Calculated properties

Task: estimate the LDA on r²SCAN+rVV10 geometries result for a free-standing (100) film of 6 cation layers cut from antipolar orthorhombic (Pbca) ZrO2 (indexed on a 10.1 × 5.3 × 5.1 Å cell, with 3 H2O taken up on each face per 27 Å² cell) (remark: not checked against measurements; some molecules are loosely bound and turn easily; sensitive to the arrangement of H).
Answer: absolute vacuum-level difference between the two surfaces 0.01 eV

Task: estimate the HSE06 on r²SCAN+rVV10 geometries result for a free-standing (001) film of 6 cation layers cut from monoclinic (P21/c) HfO2 (with 2 H2O taken up on each face per 26 Å² cell) (remark: not checked against measurements; sensitive to the arrangement of H).
Answer: absolute vacuum-level difference between the two surfaces 0.01 eV and ionisation potential shift relative to the clean slab (measured from the bulk valence band maximum, averaged over the two faces) -1.51 eV